rev-vdW-DF2 gives RaCl2 (radium chloride) (P4/nmm) a density of 5.19 g/cm³ and an energy above competing phases of 46 meV/atom. As measured, RaCl2 (Pnma) has a density of 4.91 g/cm³.

DFT (r2SCAN) predicts that Na2(N3)F (C2/c) has a density of 2.28 g/cm³, an energy above competing phases of 15 meV/atom and a cohesive energy of 3.96 eV/atom.

DFT (r2SCAN) gives the Mn-Ni-Be compound MnNi2Be (Fm-3m) a density of 7.09 g/cm³, an energy above competing phases of 87 meV/atom, a cohesive energy of 4.37 eV/atom and a states at Fermi level of 0.27 per eV per atom.

DFT (r2SCAN) predicts that Sc2TiFeIr4B2 (P4/mbm) has a density of 12.56 g/cm³, an energy above competing phases of -1 meV/atom, a cohesive energy of 6.74 eV/atom and a states at Fermi level of 0.08 per eV per atom.